When Al3 Ge2 Ni1 Y3 in P-62m (crystal structure from r2SCAN) is calculated with LAK, the mean Fermi velocity is 4.73 ×10⁵ m/s.
When SrAu3Ge in P4/nmm (r2SCAN structure) is calculated with HSE06, the mean Fermi velocity is 8.88 ×10⁵ m/s.
When Mo3Sb7 in Im-3m (r2SCAN structure) is calculated with LAK, the mean Fermi velocity is 2.52 ×10⁵ m/s.
We ran HSE06 on B4 Lu1 Ni1 in Pbam (relaxed using the r2SCAN functional, c the shortest axis and b the longest) and found that its mean Fermi velocity is 4.86 ×10⁵ m/s.
When Al4 Pt13 Y6 in Im-3m (crystal structure from r2SCAN) is calculated with r²SCAN+SOC, the mean Fermi velocity is 4.04 ×10⁵ m/s.
We ran PBEsol on NbBe3 in R-3m (r2SCAN structure) and found that its mean Fermi velocity is 3.95 ×10⁵ m/s.
We ran r²SCAN on Ga2 Ni6 Y3 in Im-3m (crystal structure from r2SCAN) and found that its mean Fermi velocity is 2.41 ×10⁵ m/s.
When Ca1 Pd5 in P6/mmm (crystal structure from r2SCAN) is calculated with r²SCAN+SOC, the mean Fermi velocity is 4.70 ×10⁵ m/s.
We ran PBEsol on Ir3 La7 in P6₃mc (crystal structure from r2SCAN) and found that its mean Fermi velocity is 2.09 ×10⁵ m/s.
When tetrapalladium sulfide in P-42₁c (crystal structure from r2SCAN) is calculated with LAK, the mean Fermi velocity is 3.10 ×10⁵ m/s.
When ε-AuSn₂ (r2SCAN-relaxed structure, a < b < c) is calculated with LAK, the mean Fermi velocity is 6.12 ×10⁵ m/s.
We ran r²SCAN+SOC on rock-salt hafnium(III) nitride (crystal structure from r2SCAN) and found that its mean Fermi velocity is 11.7 ×10⁵ m/s.
We ran r²SCAN+SOC on La1 P2 Rh2 in P4/nmm (crystal structure from r2SCAN) and found that its mean Fermi velocity is 3.93 ×10⁵ m/s.
When Ba1 Rh2 Si2 in P2₁/c (structure optimized with r2SCAN, axes chosen so that a > c > b) is calculated with HSE06, the mean Fermi velocity is 4.48 ×10⁵ m/s.
We ran r²SCAN on Sr1 Zn2 in Imma (r2SCAN-relaxed structure, a < c < b) and found that its mean Fermi velocity is 5.64 ×10⁵ m/s.
When Co2 Si2 Zr1 in I4/mmm (crystal structure from r2SCAN) is calculated with HSE06, the mean Fermi velocity is 6.59 ×10⁵ m/s.
We ran r²SCAN+SOC on 1212-type TlSr₂CaCu₂O₇ (crystal structure from r2SCAN) and found that its mean Fermi velocity is 4.87 ×10⁵ m/s.
When Heusler LiAg₂In (crystal structure from r2SCAN) is calculated with PBEsol, the mean Fermi velocity is 12.8 ×10⁵ m/s.
When La1 Ni9 Si2 in I4₁/amd (crystal structure from r2SCAN) is calculated with LAK, the mean Fermi velocity is 2.95 ×10⁵ m/s.
We ran PBEsol on La2Al3Ge4 in Cmce (r2SCAN structure, axes a < c < b) and found that its mean Fermi velocity is 5.62 ×10⁵ m/s.
We ran r²SCAN on Mo6 S8 Sb1 in R-3 (crystal structure from r2SCAN) and found that its mean Fermi velocity is 1.99 ×10⁵ m/s.
We ran PBEsol on TiP-type HfAs (crystal structure from r2SCAN) and found that its mean Fermi velocity is 5.06 ×10⁵ m/s.
When Al1 Au2 Hf3 in Fd-3m (crystal structure from r2SCAN) is calculated with HSE06, the mean Fermi velocity is 2.85 ×10⁵ m/s.
When CaNiN in P42/mmc (r2SCAN structure) is calculated with LAK, the mean Fermi velocity is 4.66 ×10⁵ m/s.